First-principles data

Within HSE06 on r²SCAN+rVV10 geometries, Ti-substituted Pca2₁ Hf0.5Zr0.5O2, 6.25% of cation sites (clamped to the polar phase's (001) plane at +3% biaxial strain, in its own lowest orientation, one quasi-random Hf15Zr15Ti2O64 cell) (remark: not checked against measurements) is found to have an energy relative to the polar orthorhombic Pca2_1 film of -22.1 meV per formula unit.
Within LDA, HfO2 in the antipolar orthorhombic phase, space group Pbca (No. 61) (clamped to the polar phase's (101) plane at -3% biaxial strain, in its own lowest orientation) (remark: not checked against measurements) is found to have an energy relative to the polar orthorhombic Pca2_1 film of -33.3 meV per formula unit.
Sc-doped tetragonal (P42/nmc) Hf0.5Zr0.5O2 with Sc on 6.25% of cation sites and compensating vacancies on 1.56% of O sites (clamped to the polar phase's (001) plane at -3% biaxial strain, in its own lowest orientation, one quasi-random Hf15Zr15Sc2O63 cell) was studied in HSE06 on r²SCAN+rVV10 geometries (remark: the same calculation in r2SCAN+rVV10 missed its lab check), where its energy relative to the polar orthorhombic Pca2_1 film equals -3.1 meV per formula unit.
Within r²SCAN+rVV10, Ge-substituted ZrO2 (monoclinic, P21/c) with a Ge cation fraction of 6.25% (clamped to the polar phase's (001) plane at -1% biaxial strain, in its own lowest orientation, one quasi-random Zr30Ge2O64 cell) (remark: not checked against measurements) is found to have an energy relative to the polar orthorhombic Pca2_1 film of -19.1 meV per formula unit.
Within PBEsol, magnesium-doped Hf0.5Zr0.5O2, antipolar orthorhombic phase (Pbca), 3.12% of cation sites doped, 1.56% of oxygen sites vacant as compensation (clamped to the polar phase's (111) plane at -2% biaxial strain, in its own lowest orientation, one quasi-random Zr16Hf15MgO63 cell) (remark: not checked against measurements) is found to have an energy relative to the polar orthorhombic Pca2_1 film of -17.1 meV per formula unit.
yttrium-doped ZrO2, antipolar orthorhombic phase (Pbca), 6.25% of cation sites doped, 1.56% of oxygen sites vacant as compensation (clamped to the polar phase's (001) plane at -2% biaxial strain, in its own lowest orientation, one quasi-random Zr30Y2O63 cell) was studied in r²SCAN (remark: not checked against measurements), where its energy relative to the polar orthorhombic Pca2_1 film equals -34.4 meV per formula unit.
Sr-doped polar orthorhombic HfO2 (Pca2₁) with Sr on 3.12% of cation sites and charge-compensating vacancies on 1.56% of O sites (clamped to the polar phase's (111) plane at -1% biaxial strain, in its own lowest orientation, one quasi-random Hf31SrO63 cell) was studied in HSE06 on r²SCAN+rVV10 geometries (remark: not checked against measurements), where its energy relative to the polar orthorhombic Pca2_1 film equals 0.0 meV per formula unit.
Ce:HfO2 in the antipolar Pbca phase, 6.25 cation% Ce (clamped to the polar phase's (001) plane at +2% biaxial strain, in its own lowest orientation, one quasi-random Hf30Ce2O64 cell) was studied in LDA (remark: not checked against measurements), where its energy relative to the polar orthorhombic Pca2_1 film equals -21.9 meV per formula unit.
tetragonal (P42/nmc) ZrO2 with Si on 6.25% of the cation sites (clamped to the polar phase's (111) plane at 0% biaxial strain, in its own lowest orientation, one quasi-random Zr30Si2O64 cell) was studied in PBEsol (remark: the same calculation in r2SCAN+rVV10 missed its lab check), where its energy relative to the polar orthorhombic Pca2_1 film equals -27.2 meV per formula unit.
Within LDA, P21/c ZrO2 with 6.25% of the cations replaced by Al, charge-balanced by O vacancies at 1.56% site concentration (clamped to the polar phase's (001) plane at +2% biaxial strain, in its own lowest orientation, one quasi-random Zr30Al2O63 cell) (remark: not checked against measurements; the polar phase is strongly distorted) is found to have an energy relative to the polar orthorhombic Pca2_1 film of -61.6 meV per formula unit.
barium-doped HfO2, antipolar orthorhombic phase (Pbca), 3.12% of cation sites doped, 1.56% of oxygen sites vacant as compensation (clamped to the polar phase's (111) plane at -2% biaxial strain, in its own lowest orientation, one quasi-random Hf31BaO63 cell) was studied in HSE06 on r²SCAN+rVV10 geometries (remark: not checked against measurements), where its energy relative to the polar orthorhombic Pca2_1 film equals -29.4 meV per formula unit.
Within HSE06 on r²SCAN+rVV10 geometries, polar orthorhombic (Pca21) HfO2 with Al on 6.25% of the cation sites and compensating vacancies on 1.56% of the O sites (clamped to the polar phase's (111) plane at +2% biaxial strain, in its own lowest orientation, one quasi-random Hf30Al2O63 cell) (remark: not checked against measurements) is found to have an energy relative to the polar orthorhombic Pca2_1 film of 0.0 meV per formula unit.
polar orthorhombic (Pca21) ZrO2 with Sr on 3.12% of the cation sites and compensating vacancies on 1.56% of the O sites (clamped to the polar phase's (001) plane at +2% biaxial strain, in its own lowest orientation, one quasi-random Zr31SrO63 cell) was studied in HSE06 on r²SCAN+rVV10 geometries (remark: not checked against measurements), where its energy relative to the polar orthorhombic Pca2_1 film equals -15.0 meV per formula unit.
yttrium-doped Hf0.5Zr0.5O2, antipolar orthorhombic phase (Pbca), 6.25% of cation sites doped, 1.56% of oxygen sites vacant as compensation (clamped to the polar phase's (001) plane at 0% biaxial strain, in its own lowest orientation, one quasi-random Hf15Zr15Y2O63 cell) was studied in LDA (remark: not checked against measurements), where its energy relative to the polar orthorhombic Pca2_1 film equals -10.3 meV per formula unit.
Within r²SCAN, tetragonal (P42/nmc) HfO2 with Mg on 3.12% of the cation sites and compensating vacancies on 1.56% of the O sites (clamped to the polar phase's (111) plane at 0% biaxial strain, in its own lowest orientation, one quasi-random Hf31MgO63 cell) (remark: the same calculation in r2SCAN+rVV10 missed its lab check; the tetragonal cell is distorted, and is tetragonal only on average) is found to have an energy relative to the polar orthorhombic Pca2_1 film of 51.9 meV per formula unit.
monoclinic (P21/c) Hf0.5Zr0.5O2 with Gd on 6.25% of the cation sites and compensating vacancies on 1.56% of the O sites (clamped to the polar phase's (001) plane at -3% biaxial strain, in its own lowest orientation, one quasi-random Hf15Zr15Gd2O63 cell) was studied in r²SCAN+rVV10 (remark: not checked against measurements), where its energy relative to the polar orthorhombic Pca2_1 film equals -6.3 meV per formula unit.
lanthanum-doped Hf0.5Zr0.5O2, antipolar orthorhombic phase (Pbca), 6.25% of cation sites doped, 1.56% of oxygen sites vacant as compensation (clamped to the polar phase's (001) plane at +1% biaxial strain, in its own lowest orientation, one quasi-random Hf15Zr15La2O63 cell) was studied in LDA (remark: not checked against measurements), where its energy relative to the polar orthorhombic Pca2_1 film equals -13.8 meV per formula unit.
Within r²SCAN+rVV10, barium-doped ZrO2, antipolar orthorhombic phase (Pbca), 3.12% of cation sites doped, 1.56% of oxygen sites vacant as compensation (clamped to the polar phase's (001) plane at +3% biaxial strain, in its own lowest orientation, one quasi-random Zr31BaO63 cell) (remark: not checked against measurements) is found to have an energy relative to the polar orthorhombic Pca2_1 film of -33.4 meV per formula unit.
Within r²SCAN, calcium-doped ZrO2, antipolar orthorhombic phase (Pbca), 3.12% of cation sites doped, 1.56% of oxygen sites vacant as compensation (clamped to the polar phase's (001) plane at -1% biaxial strain, in its own lowest orientation, one quasi-random Zr31CaO63 cell) (remark: not checked against measurements) is found to have an energy relative to the polar orthorhombic Pca2_1 film of -14.1 meV per formula unit.
Within PBEsol, Ce:ZrO2 in the antipolar Pbca phase, 6.25 cation% Ce (clamped to the polar phase's (111) plane at -2% biaxial strain, in its own lowest orientation, one quasi-random Zr30Ce2O64 cell) (remark: not checked against measurements) is found to have an energy relative to the polar orthorhombic Pca2_1 film of -8.7 meV per formula unit.
antipolar orthorhombic (Pbca) Hf0.5Zr0.5O2 with Ce on 6.25% of the cation sites (clamped to the polar phase's (111) plane at 0% biaxial strain, in its own lowest orientation, one quasi-random Hf15Zr15Ce2O64 cell) was studied in r²SCAN+rVV10 (remark: not checked against measurements), where its energy relative to the polar orthorhombic Pca2_1 film equals -12.0 meV per formula unit.
P21/c ZrO2 with 6.25% of the cations replaced by Sc, charge-balanced by O vacancies at 1.56% site concentration (clamped to the polar phase's (111) plane at -1% biaxial strain, in its own lowest orientation, one quasi-random Zr30Sc2O63 cell) was studied in PBEsol (remark: not checked against measurements; the monoclinic phase is strongly distorted), where its energy relative to the polar orthorhombic Pca2_1 film equals 16.8 meV per formula unit.
Within LDA, tetragonal (P42/nmc) Hf0.5Zr0.5O2 with Ca on 3.12% of the cation sites and compensating vacancies on 1.56% of the O sites (clamped to the polar phase's (001) plane at -1% biaxial strain, in its own lowest orientation, one quasi-random Zr16Hf15CaO63 cell) (remark: the same calculation in r2SCAN+rVV10 missed its lab check) is found to have an energy relative to the polar orthorhombic Pca2_1 film of 21.3 meV per formula unit.
tetragonal (P42/nmc) Hf0.5Zr0.5O2 (clamped to the polar phase's (111) plane at -1% biaxial strain, in its own lowest orientation, one quasi-random Hf16Zr16O64 cell) was studied in r²SCAN (remark: the same calculation in r2SCAN+rVV10 missed its lab check), where its energy relative to the polar orthorhombic Pca2_1 film equals 52.4 meV per formula unit.
monoclinic (P21/c) ZrO2 with Mg on 3.12% of the cation sites and compensating vacancies on 1.56% of the O sites (clamped to the polar phase's (111) plane at +3% biaxial strain, in its own lowest orientation, one quasi-random Zr31MgO63 cell) was studied in r²SCAN+rVV10 (remark: not checked against measurements; the polar phase is strongly distorted), where its energy relative to the polar orthorhombic Pca2_1 film equals -42.8 meV per formula unit.
Within r²SCAN+rVV10, tetragonal (P42/nmc) ZrO2 with Gd on 6.25% of the cation sites and compensating vacancies on 1.56% of the O sites (clamped to the polar phase's (001) plane at -3% biaxial strain, in its own lowest orientation, one quasi-random Zr30Gd2O63 cell) (remark: this method missed its lab check) is found to have an energy relative to the polar orthorhombic Pca2_1 film of -37.3 meV per formula unit.
Within HSE06 on r²SCAN+rVV10 geometries, monoclinic P21/c ZrO2 (clamped to the polar phase's (111) plane at +1% biaxial strain, in its own lowest orientation) (remark: not checked against measurements) is found to have an energy relative to the polar orthorhombic Pca2_1 film of 21.2 meV per formula unit.
Within LDA, Ti-doped t-HfO2 (P42/nmc, 6.25% Ti on cation sites) (clamped to the polar phase's (111) plane at 0% biaxial strain, in its own lowest orientation, one quasi-random Hf30Ti2O64 cell) (remark: the same calculation in r2SCAN+rVV10 missed its lab check) is found to have an energy relative to the polar orthorhombic Pca2_1 film of 55.7 meV per formula unit.
gallium-doped Hf0.5Zr0.5O2, antipolar orthorhombic phase (Pbca), 6.25% of cation sites doped, 1.56% of oxygen sites vacant as compensation (clamped to the polar phase's (001) plane at -2% biaxial strain, in its own lowest orientation, one quasi-random Hf15Zr15Ga2O63 cell) was studied in r²SCAN (remark: not checked against measurements), where its energy relative to the polar orthorhombic Pca2_1 film equals -24.0 meV per formula unit.